Crystal, Symmetry, System, Method, Remark, Result
"dehydrated amorphous SiO2 with 1.4 free OH groups per nm² and strained, exposed Si atoms", -, "reaction PCl3 → PCl2* + Cl* (opening one of the surface's Si-O bonds), 1.45 nm² cell", HSE06-D3(BJ)//r2SCAN+rVV10, r2SCAN+rVV10 missed its lab check on barriers; one patch of a glass that a learned potential made; the slab has a lower form, activation barrier (from the adsorbed state) 0.45 eV; transition-state energy (relative to the separated reactants) -0.27 eV
a-In–Ga–Zn–O with cation ratio In:Ga:Zn = 2:2:1, -, "Zn atom (bonded to 4 O; 3.57 Å from the defect) at interstitial H (charge -1; as a hydroxyl; nearest metals Zn at 2.5 Å, In at 2.7 Å, In at 2.8 Å, Ga at 2.9 Å and Zn at 2.9 Å)", r2SCAN, "not checked against measurements; a learned potential made the glass; it may ionize in a larger cell; metals trap two of the electrons, and in HSE06 such forms are almost never as stable as charge +1; includes a lasting rearrangement of the glass; without the cell's charged background, about 0.2 eV higher per unit of positive charge; with the core hole its sign may differ", initial-state Zn 1s binding-energy shift (relative to its element's mean in the defect-free film) 0.04 eV; initial-state Zn 1s binding-energy shift (relative to the same atom without the defect) -0.10 eV
gaseous BrF3⁺, -, "doublet, cation of: bromine trifluoride", ωB97X-D3(BJ), -, zero-point energy 0.185 eV
F⁻ + SiF2(OAc)⁺ ion-pair channel of gas-phase SiF3(OAc) under electron impact, -, -, ωB97M-V//ωB97X-D3(BJ), not checked against measurements, thermochemical threshold energy at 0 K 9.98 eV
"In2O3 (bixbyite), (111) surface, no adsorbates", -, "ligand transfer O* + NbF5 → O-NbF4* + F*, which hands F to a top In atom (originally bonded to 5 O), 1.78 nm² cell", ωB97M-V//r2SCAN+rVV10, not checked against measurements, "adsorption energy before reaction (negative if bound) -2.61 eV; reaction energy (from the separated reactants to the product) -2.22 eV; reaction energy (from the separated reactants to the product, at the best site found) -2.22 eV"
a free-standing (001) film of 5 cation layers cut from α-PbO2-type (Pbcn) SnO2, -, "indexed on a 4.7 × 5.7 × 5.2 Å cell, bare", r2SCAN on r2SCAN+rVV10 geometries, not checked against measurements, surface energy (mean of both faces) 1.67 J/m²; energy relative to the bulk rutile (P42/mnm) phase 613.8 meV per cation; energy of the crystal that it was cut from relative to the bulk rutile (P42/mnm) phase 50.4 meV per cation; magnitude of the difference between its faces' vacuum levels 0.00 eV
lone potassium adatom on suspended monolayer 1H-MoS2 with one oxygen dopant replacing an S atom of the upper face, -, where it lands from below, r2SCAN+rVV10, -, Bader charge of K 0.91 e; shortest K-S distance 3.09 Å
free-standing (101) slab of polar orthorhombic (Pca21) ZrO2 with 10 cation layers, -, "polar axis c, bare, faces named by its polarization as cut", r2SCAN+rVV10, "not checked against measurements; the film left that phase as it relaxed, and what it became depends on the search; the k-mesh can miss a band edge", ionisation energy (polarization's positive face) 5.78 eV; ionisation energy (polarization's negative face) 5.78 eV; electron affinity (polarization's positive face) 1.83 eV; electron affinity (polarization's negative face) 1.82 eV; calculated band gap (counting any surface states) 3.95 eV
"polar orthorhombic (space group No. 29) ZrO2 with Ce on 6.25% of cation sites, the dopants arranged to fill adjacent cation planes normal to c in turn", -, "stress-free, Zr30Ce2O64 cell", LDA, not checked against measurements, Hill bulk modulus 223 GPa; Hill shear modulus 105 GPa
an isolated pair of neutral V and Ta atoms, -, "lowest electronic state found, relative to the separate atoms", scalar-relativistic Hartree-Fock, "not checked against measurements; lacks spin-orbit coupling, which matters here", interaction energy (1 Å apart) 130.2 eV; interaction energy (1.1 Å apart) 80.31 eV; interaction energy (1.2 Å apart) 50.36 eV; interaction energy (1.3 Å apart) 31.80 eV; interaction energy (1.4 Å apart) 20.34 eV; interaction energy (1.5 Å apart) 13.46 eV
"HfO2 (polar orthorhombic, No. 29) doped with In and Nb on 3.12% and 3.12% of the cation sites respectively", -, "stress-free, one quasi-random Hf30InNbO64 cell, uniform polarization reversal with oxygen crossing the cation planes, through Pbcm", PBEsol, not checked against measurements, "switching barrier 163.6 meV per formula unit; energy of the reversed state relative to the start, with the dopants left in place 0.1 meV per formula unit; spontaneous polarization (half the charge switched along c) 67.9 μC/cm²"
F atom loss from gaseous FeF2 to form FeF, -, -, ωB97M-V//ωB97X-D3(BJ), not checked against measurements; a ground state's spin is unsure, bond dissociation energy at 0 K 5.81 eV
solid Si4O4Cl8 (SMILES Cl[Si]1(Cl)O[Si](Cl)(Cl)O[Si](Cl)(Cl)O[Si](Cl)(Cl)O1), -, "molecular crystal, space group P-1, 1 formula unit per primitive cell", r2SCAN-D4//rev-vdW-DF2, the same calculation in rev-vdW-DF2 missed its lab check on differences between like compounds, static sublimation energy (no vibrations) 104.9 kJ/mol; sublimation enthalpy at 298 K 100.2 kJ/mol; D4 dispersion part of the static sublimation energy 74.1 kJ/mol
aqueous cleavage of the Si-C bond of Si(OH)3-CH2SiH3 (a cluster model of SiC or SiCO) by water (helped by NH3), -, "3 further explicit waters, etchant at 1 mol/L, associative path", r2SCAN-D4/SMD//B3LYP-D4, this method missed its lab check, "Gibbs energy barrier at 25 °C (largest rise from the reactants or any minimum reached first) 126.2 kJ/mol; log10 of the Eyring rate per bond in s⁻¹ (25 °C, 1 mol/L of etchant) -9.3"
free-standing (010) slab of polar orthorhombic (Pca21) HfO2 with 8 cation layers, -, "polar axis c, bare", r2SCAN on r2SCAN+rVV10 geometries, not checked against measurements, surface energy (mean of both faces) 2.08 J/m²; energy relative to the bulk monoclinic (P21/c) phase 488.7 meV per cation; energy of the crystal that it was cut from relative to the bulk monoclinic (P21/c) phase 61.7 meV per cation; magnitude of the difference between its faces' vacuum levels 0.00 eV
CoSi2, Fm-3m, "fluorite-type structure, in shear on (001) along [110], other stresses relaxed", r2SCAN, past the first instability in r2SCAN, strain energy (at 14% shear strain) 68.9 meV/atom
the aqueous equilibrium [Ge(OH)5]⁻ + H2O ⇌ [Ge(OH)6]²⁻ + H⁺, -, -, DLPNO-CCSD(T)/CBS//B3LYP-D4 plus ωB97M-V/SMD solvation with no outer waters and a literature proton hydration energy, the same calculation in ωB97M-V/SMD missed its lab check; the method's mean absolute error on like measurements is 4.4 log units, pKa at 25 °C 24.4
the aqueous cleavage of the Si-O bond of SiH3-OSiH3 (a cluster model of hydrogen silsesquioxane) by water (helped by H3PO4), -, "3 further explicit waters, etchant at 1 mol/L, direct path with no adduct", ωB97M-V/C-PCM//B3LYP-D4, this method missed its lab check, "Gibbs energy barrier at 25 °C (largest rise from the reactants or any minimum reached first) 85.0 kJ/mol; log10 of the Eyring rate per bond in s⁻¹ (25 °C, 1 mol/L of etchant) -2.1"
grain boundary diffusion of Te along the Σ5 (210)[001] symmetric tilt grain boundary in fcc Ag, -, -, RPBE, the same calculation in r2SCAN missed its lab check, segregation energy from its most stable site in bulk Ag (negative if bound) -0.47 eV
gaseous Ti(NMe2)2(OH)2, -, name: bis(dimethylamido)dihydroxotitanium, B2GP-PLYP-D3(BJ)//ωB97X-D3(BJ), not checked against measurements, vertical ionization energy 7.92 eV; adiabatic electron affinity 0.16 eV; anion vertical detachment energy 0.69 eV
180° wall between polar domains on the (11-20) plane of wurtzite InN, -, "the armchair inversion boundary, at -2% biaxial strain across the polar axis", LDA on r2SCAN+rVV10 geometries, not checked against measurements; one structure has almost no gap, wall energy 297.3 mJ/m²; barrier for the whole wall to move one step 271.0 mJ/m²
clean GaAs(110), -, "C atom (in C3H9Si; bonded to 3 H and Si; one of 3 alike) of the adsorbed product of the step SiMe3(NMe2) → SiMe3* + NMe2*, coverage 0.74 per nm²", PBEsol ΔSCF on r2SCAN+rVV10 geometries, "its lab check passed, but had no case like this; the product may have lower forms", "core-level C 1s binding energy (from the vacuum level of the adsorbate-free surface, calibrated to one measured line) 288.96 eV"
an adatom of Ti on free-standing monolayer 2H-WSe2, -, -, r2SCAN+rVV10, the same atoms are lower as another defect; such values missed their lab check, transition level above valence band (+1/0) 1.00 eV; transition level below conduction band (+1/0) 0.70 eV; transition level relative to the vacuum level (+1/0) -4.35 eV; transition level above valence band (0/-1) 1.99 eV; transition level below conduction band (0/-1) -0.28 eV; transition level relative to the vacuum level (0/-1) -3.36 eV
amorphous In-Ga-Zn oxide (In:Ga:Zn = 4:1:1), -, "O atom (bonded to 1 In, 2 Ga and 1 Zn at 1.88 to 2.49 Å), defect-free, quenched sample 2", r2SCAN, such values missed their lab check; a learned potential made the glass, quadrupole coupling C_Q of ¹⁷O 4.73 MHz; field-gradient asymmetry η 0.20
HF attack in aqueous solution that breaks the Si–Si bond of SiHF-Si on a (100)-type edge of a ten-atom silicon cage passivated with hydrogen, -, "3 further explicit waters, etchant at 1 mol/L, an alternative to the lowest path found, associative path", LC-ωPBE-D3(BJ)/SMD//B3LYP-D4, this method missed its lab check, Gibbs energy barrier at 25 °C (largest rise from the reactants or any minimum reached first) 97.1 kJ/mol
SiI3_ads on molybdenum (110), -, -, rev-vdW-DF2, "some starts fell apart, so it may be short-lived", shortest bond from adsorbate I to surface Mo 2.82 Å; longest I-Si bond length within the adsorbate 2.88 Å
a-In–Ga–Zn–O with cation ratio In:Ga:Zn = 1:1:2, -, "12 O atoms (those within 4 Å of the defect) at interstitial H (charge -1; as H on metal; nearest metals Zn at 1.8 Å, In at 1.9 Å, Zn at 2.9 Å, Ga at 3.0 Å and Zn at 3.2 Å)", r2SCAN, "not checked against measurements; a learned potential made the glass; usually not the lowest form at this charge; without the cell's charged background, about 0.2 eV higher per unit of positive charge", mean initial-state O 1s binding-energy shift (relative to the same atoms without the defect) -0.17 eV
rock-salt HfC, -, r2SCAN structure, HSE06, -, product ρλ of resistivity and mean free path (constant mean free path) 29.1 ×10⁻¹⁶ Ω m²
a-InGaZnO4 at a low density of 4.75 g/cm³, -, "Ga atom (bonded to 4 O at 1.81 to 1.91 Å), defect-free, quenched sample 3", r2SCAN, such values missed their lab check; a learned potential made the glass, quadrupole coupling C_Q of ⁷¹Ga 23.8 MHz; field-gradient asymmetry η 0.47
4H-SiC, -, "substitutional iron impurity at the carbon site, 4H polytype, quasi-cubic (k) C site, charge +2, 2 unpaired electrons, Fe relaxed off the site", HSE06 (partly with r2SCAN force constants) + T-matrix, "not checked against measurements; the defect's scattering is probably a little low; a weak resonance can come from the cell's size; leaves out scattering by the defect's spin or reorientation; from a small supercell, whose images affect the defect strongly", resonant phonon-scattering frequency 3.7 THz
the reaction H2* → 2 H* on Ir(111) precovered with 1.2 (EtCp) per nm², -, 1.61 nm² cell, r2SCAN+rVV10//rev-vdW-DF2, the same calculation in rev-vdW-DF2 missed its lab check on clean surfaces' barriers; the saddle is mainly another motion than the bond's breaking; the clean surface's cell may differ in width; the clean surface's value is doubtful, "energy of the transition state less that on the clean surface, both relative to the gas 0.03 eV"
wurtzite-type AlN containing Zr at 12.5% of cation sites and charge-balancing cation vacancies at 4.17% of cation sites, -, "stress-free, one quasi-random Al40Zr6N48 cell", r2SCAN, -, static permittivity perpendicular to c (at fixed strain) 8.91; static permittivity along c (at fixed strain) 13.15